Calculated properties

[MACE-MPA-0 (machine-learned potential)] CuNaC2 [P4/mmm, no. 123], under uniaxial strain of +0.5% in the [100] direction: energy relative to the unstrained cell = 0.056 meV/atom, uniaxial stress, positive in tension = 0.203 GPa
[PET-MAD-S 1.6 (machine-learned potential)] Hg5STe4 [R3m, no. 160] (remark: without LO-TO splitting): top optical phonon = 236 cm-1
[Stillinger-Weber (force field)] Hg2CdSTe2 [C222, no. 21] (remark: doubtful: it relaxed to a cell whose proportions differ from the given one's by over 8%): volume = 28.6 Å³/atom
[HSE06+BSE] Ti2CaSrO6 [R3, no. 146]: binding energy of the lowest direct exciton = 1.073 eV, energy of the lowest bright exciton = 4.357 eV, refractive index at 589 nm with excitons = 2.198
[LDA] TaAlRu4 [F-43m]: density of states within about 0.2 eV of the Fermi level = 1.109 states/eV per atom
[BEEF-vdW] graphite (C) [P63/mmc] (remark: doubtful: it relaxed to a cell whose proportions differ from the given one's by over 8%): lowest optical phonon at the zone centre (negative if imaginary) = 26.82 cm⁻¹
[r²SCAN] NaLiSrSe2 [P3m1]: static permittivity = 9.6
[PBEsol+SOC] HfNa2As2 [P-3m1, no. 164]: energy of formation = -0.55 eV/atom
[SCAN+rVV10] ilmenite nickel titanate [R-3, no. 148] (remark: not the ground state): largest spin moment on one atom = 1.665 μB; vs lab value: ordered moment = 2.2 μB (trigonal, for Ni, 4.2 K)
[r²SCAN] Sc3In3GaN7 [R3m]: static permittivity = 49.7
[r²SCAN] Ag8SF6 [R-3], +1.5% biaxial strain in the (10-10) plane: volume = 16.0 Å³/atom
[GGA-PBEsol] SnMnTl2S4 [I-42m, no. 121]: bulk modulus = 33 GPa
[r²SCAN] Cs2NaAlBrF5 [I4mm]: hole mass (harmonic mean over directions) = 1.083 m_e, highest zone-centre vibration of the computed cell = 594.1 cm⁻¹
[vdW-DF-cx] SnIrHfLi [F-43m, no. 216]: volume = 16.6 Å³/atom
[GGA-PBEsol] Mo3NbTa [R3m, no. 160]: lowest optical phonon at the zone centre (negative if imaginary) = 171.4 cm⁻¹, resistivity from phonons at 300 K (in the basal plane) = 5.484 μΩ cm, resistivity from phonons at 300 K (along c) = 6.662 μΩ cm, electron-phonon coupling constant λ = 0.253, electrons' mean free path at 300 K = 15.93 nm
[GGA-PBEsol] Bi2CuRuO6 [R3, no. 146], external pressure of 6 GPa (remark: not the ground state): lattice constant a = 5.590 Å, lattice constant c = 12.99 Å, density = 9.616 g/cm³, mean distance to the nearest neighbour = 2.048 Å, shortest distance from Ru to its first shell of neighbours = 1.957 Å, longest distance from Ru to its first shell of neighbours = 1.983 Å